First-principles data

## In-Zn-O in the amorphous phase (In:Zn at. ratio 1:3), Zn atom (neighbours O at 1.93, 1.95 and 1.97 Å; H at 1.61 Å; nearest metal Zn at 2.60 Å; 1.61 Å from the defect) at interstitial H (charge -1; as H on metal; nearest metals Zn at 1.6 Å, Zn at 1.9 Å, In at 2.7 Å, Zn at 2.9 Å and Zn at 2.9 Å)
HSE06 ΔSCF on r2SCAN geometries results
remark: not checked against measurements; a learned potential made the glass; usually not the lowest form at this charge; includes a lasting rearrangement of the glass; without the cell's charged background, about 0.2 eV higher per unit of positive charge
ΔBE(Zn 2p) relative to the Zn mean in the defect-free film: 0.05 eV

## a-InGaZnO$_4$ obtained at a quenching rate of 270 K ps⁻¹, O atom (bonded to 2 Ga and 1 Zn; 2.90 Å from the defect) at an O vacancy (charge +2; the missing O was bonded to 1 In, 1 Ga and 2 Zn; nearest metals In at 2.2 Å, Ga at 2.4 Å, Zn at 2.4 Å, Zn at 2.5 Å and In at 3.6 Å)
r2SCAN meta-GGA results
remark: not checked against measurements; a learned potential made the glass; without the cell's charged background, about 0.2 eV higher per unit of positive charge; with the core hole its sign may differ
initial-state contribution to the O 1s binding energy shift from the average over O atoms in the defect-free film: 1.09 eV
initial-state chemical shift of the O 1s XPS binding energy from the same atom's defect-free value: 0.62 eV

## gaseous PbOF2, name: difluorooxolead
ωB97M-V//ωB97X-D3(BJ) results
remark: not checked against measurements
vertical ionization energy: 11.16 eV
IP_ad: 10.87 eV
VEA: 2.54 eV
adiabatic electron affinity EA_ad: 4.16 eV

## Sc(C$_4$H$_4$O$_6$)(H$_2$O)$_4$⁺ (aq), pentagonal bipyramidal, singlet, ligand bound by 1 alcohol OH and 2 carboxyl O, protonated at alcohol O and coordinated alcohol O; ligand, in any protonation state: L-tartrate
ωB97M-V/SMD//B3LYP-D4 with no outer waters results
HOMO energy: -10.018 eV
orbital energy of the possibly diffuse LUMO: 0.419 eV
solvation free energy (continuum model): -534.0 kJ/mol
magnitude of the dipole moment with the center of mass as origin: 30.37 D

## NH$_2$/NH-terminated amorphous Si$_3$N$_4$ (4.3 NH$_2$/nm², 4.3 NH/nm²), reaction NH2* + EtOH → OEt* + NH3 (EtOH = ethanol), 1.16 nm² supercell, gas pressure 10 Pa
transition-state theory on rev-vdW-DF2//r2SCAN+rVV10 results
remark: this method missed its lab check on sticking probabilities; its edge-sharing tetrahedra may be unusually reactive; one patch of a glass that a learned potential made; the slab has a lower form; with estimated vibrations
log10 of the rate constant from the adsorbed state in s⁻¹ at 250 °C: -3.6

## CdS [P6$_3$mc, #186], Cu on an interstitial site at the deformation-type I2 stacking fault on (0001), charge state +1
HSE06 on r2SCAN geometries results
remark: not checked against measurements
minimum segregation energy over sites in the planar fault, for the side of the polar fault on which the defect has the lower energy, negative if bound to the fault: -0.027 eV

## Al(CH$_3$)$_2$F(ads) on Mo(111)
RPBE//rev-vdW-DF2 results
remark: the same calculation in rev-vdW-DF2 missed its lab check on binding energies
harmonic Gibbs free energy of adsorption at 10 Pa and 200 °C: -0.54 eV
harmonic Gibbs free energy of adsorption at 10 Pa and 300 °C: -0.25 eV
harmonic Gibbs free energy of adsorption at 10 Pa and 400 °C: 0.04 eV

## carbon at a Σ5 coincidence-site-lattice symmetric tilt boundary in fcc Rh, (310) plane and [001] tilt axis, interstitial, 4.38 solute atoms/nm²
LAK + Landauer transport results
remark: the same calculation in r2SCAN missed its lab check on pure metals' clean boundaries; the solute changed the boundary's structure; may not be converged
excess specific resistance relative to the clean boundary: 0.102 fΩ m²
RA product: 0.604 fΩ m²
mean electron reflection probability: 59.0 %
Landauer conductance per unit area: 0.9768 ×10¹⁵ S/m²

## H/MoSi$_2$(110) (atomic adlayer, tetragonal substrate, Mo/Si termination), 1.25 nm² surface supercell
r2SCAN+rVV10//rev-vdW-DF2 results
remark: not checked against measurements
adsorbate formation energy averaged over the layer, 22.4 nm⁻², with the chemical potential set by H$_2$(g): -0.14 eV
adsorbate formation energy averaged over the layer, 24.0 nm⁻², with the chemical potential set by H$_2$(g): -0.05 eV

## dissociation of adsorbed Al(CH$_3$)I$_2$ into adsorbed Al(CH$_3$)I and an adsorbed I atom on Al-terminated γ-TiAl(110)
RPBE//rev-vdW-DF2 results
remark: this method puts whole depositions too far uphill
reaction energy E$_{rxn}$, non-interacting separate adsorbates: -0.07 eV

## gas-phase PHF fragmenting into PH and atomic fluorine
CCSD(T)//ωB97X-D3(BJ) results
remark: not checked against measurements
D_0: 4.63 eV

## PdAl [P2$_1$3, #198], off-center O_Pd
r2SCAN + defect scattering theory results
remark: not checked against measurements
residual resistivity per atomic percent in the dilute limit: 55.3 μΩ cm per at.%